Simulation summary

| Formula | Symmetry | Case | Functional | Remark | Result | experiment |
|---|---|---|---|---|---|---|
| Ce2N2Se | P-3m1, #164 | -1% biaxial strain in the (0001) plane | GGA-PBEsol | without LO-TO splitting | highest zone-center phonon 453 cm-1 | - |
| LaAu2AgZn2 | P-3m1 | - | r²SCAN | - | density 10.62 g/cm³; mean distance to the nearest neighbour 2.766 Å; lattice constant a 4.515 Å; lattice constant c 6.836 Å; mean distance from the La site to its 14 nearest neighbours 3.334 Å | - |
| strontium silver selenide (SrAg2Se2) | P-3m1, #164 | - | r²SCAN | - | electron effective mass 0.13 m_e | - |
| BaGeAs2O8 | C2/m, #12 | +1% biaxial strain in the (001) plane | GGA-PBEsol | - | computed smallest direct gap 3.020 eV | - |
| Ba2Cu2STe2 | C2/m, #12 | - | r²SCAN | - | density 5.885 g/cm³; mean distance to the nearest neighbour 2.662 Å; lattice constant a 12.84 Å; lattice constant b 4.367 Å; lattice constant c 8.100 Å; β of the conventional cell 121.1 ° | - |
| gallium sulfide (GaS2) | P1, #1 | - | DD-r2SCANH | - | computed band gap 2.90 eV | - |
| scandium yttrium nitride (Sc3Y2N5) | I4/mmm, #139 | - | GGA-PBEsol | - | formation energy -1.93 eV/atom | - |
| TiPt2Se5Te | Cm | on the lattice of ZrPt2Se5Te | optB88-vdW | - | computed band gap 0.17 eV | - |
| orthorhombic perovskite LaGaO3 | - | +1.5% shear strain between [001] and [010] | DD-RSH-CAM | - | computed band gap 6.75 eV | unstrained LaGaO3 (orthorhombic perovskite, Pnma): band gap = 4.4 eV |
| P2Te2SeS | P-1, #2 | - | HSE12 | - | computed smallest direct gap 1.371 eV | - |
| CmNi2 | Fd-3m, #227 | - | r²SCAN | not the ground state | lowest optical phonon at the zone centre (negative if imaginary) 102.0 cm⁻¹ | - |
| Cu2InSnSb2 | R3m | - | HISS | doubtful: it relaxed to a cell whose proportions differ from the given one's by over 8% | density of states within about 0.2 eV of the Fermi level 0.297 states/eV per atom | - |
| HfMoGe2 | R-3m | - | PET-MAD-S 1.6 (machine-learned potential) | - | elastic constant C44 116.8 GPa; Poisson's ratio (Hill average) 0.352; longitudinal speed of sound in a polycrystal 4.570 km/s; transverse speed of sound in a polycrystal 2.183 km/s; elastic Debye temperature 279.1 K | - |
| LaO | Fddd | - | GGA-PBEsol | - | lattice constant a 7.759 Å; lattice constant b 8.993 Å; lattice constant c 11.20 Å; density 5.264 g/cm³; mean distance to the nearest neighbour 2.363 Å | - |
| LaPtC2 | Amm2 | - | PET-OMat-S (machine-learned potential) | - | lowest optical phonon at the zone centre (negative if imaginary) 111.5 cm⁻¹ | - |
| Fr2Ag3I2Br3 | C2/m, #12 | - | PET-MAD-S 1.6 (machine-learned potential) | without LO-TO splitting | highest zone-center phonon 145 cm-1 | - |
| TaNb3C2N2 | P3m1, #156 | - | GGA-PBEsol | - | volume 11.0 Å³/atom | - |
| Ag2HgGeS2Te2 | Fmm2, #42 | - | PET-OMat-S (machine-learned potential) | - | volume 28.5 Å³/atom | - |
| ZrTe2S | P21/m | - | r2SCAN+D3(BJ) | - | formation energy -1.03 eV/atom | - |
| silver magnesium gallium selenide (AgMg2GaSe4) | I-42m, #121 | - | BEEF-vdW | - | formation energy -0.87 eV/atom | - |
| W2SiGe | Cmmm, #65 | - | OFR2 | - | volume 14.8 Å³/atom | - |
| titanium tungsten vanadium carbide (Ti4WV3C4) | R3m, #160 | - | r²SCAN | - | density 6.570 g/cm³; mean distance to the nearest neighbour 2.047 Å; lattice constant a 5.947 Å; lattice constant c 14.26 Å; mean distance from the W site to its 3 nearest neighbours 2.136 Å | - |
| gold lead arsenide (AuPbAs) | P3m1, #156 | - | PET-OMAD-S (machine-learned potential) | - | elastic constant C44 9.84 GPa; Poisson's ratio (Hill average) 0.408; longitudinal speed of sound in a polycrystal 2.437 km/s; transverse speed of sound in a polycrystal 0.959 km/s; elastic Debye temperature 112.4 K | - |
| Cr-Rh compound CrRh4 | I4/m, #87 | -0.5% uniaxial strain along [100] | AM05+SOC | - | density of states within about 0.2 eV of the Fermi level 1.127 states/eV per atom; largest spin moment on one atom 1.904 μB; largest orbital moment on one atom, in size 0.017 μB | - |